DFT results

At the DFT-r2SCAN level, ordered Sn0.5Ge0.5 (P6_3/mmc, hexagonal) (remark: doubtful) shows a density of states within about 0.2 eV of the Fermi energy of 0.458 states/eV per atom.
At the DFT-PBEsol level, the hafnium vanadium nitride HfVN2 (P-6m2, hexagonal) shows a density of states within about 0.2 eV of the Fermi energy of 0.435 states/eV per atom and an average Fermi velocity of 3.329 10⁵ m/s.
At the DFT-PBE level, the intermetallic RhCo (11-20) surface (P-6m2, hexagonal) (thickness t = 6.6 Å) shows a density of states within about 0.2 eV of the Fermi energy of 1.322 states/eV per atom, a spin polarization near the Fermi level of -41.80 % and a highest spin moment of any atom of 2.056 Bohr magnetons.
According to r2SCAN+D3(BJ), the (100) surface of SrAg2Si2 (I4/mmm) (4.4 Å film) (remark: doubtful) has a density of states within about 0.2 eV of the Fermi energy of 0.688 states/eV per atom.
At the DFT-PBEsol level, the titanium monosilicide (100) surface (Cmmm, orthorhombic) (thickness t = 5.4 Å) shows a density of states within about 0.2 eV of the Fermi energy of 0.937 states/eV per atom.
At the DFT (LDA) level, the zirconium tantalum carbide ZrTaC2 (R-3m, rhombohedral) shows a density of states within about 0.2 eV of the Fermi energy of 0.283 states/eV per atom and an average Fermi velocity of 7.241 10⁵ m/s.
At the DFT (LDA) level, the intermetallic Zr2Ir (101) surface (I4/mcm, tetragonal) (thickness t = 8.5 Å) shows a density of states within about 0.2 eV of the Fermi energy of 1.094 states/eV per atom.
At the r2SCAN+rVV10 level, a 2D form of tantalum molybdenum rhenium sulfide Ta2MoReS8 (Cm, monoclinic) (2 monolayers) shows a density of states within about 0.2 eV of the Fermi energy of 0.323 states/eV per atom.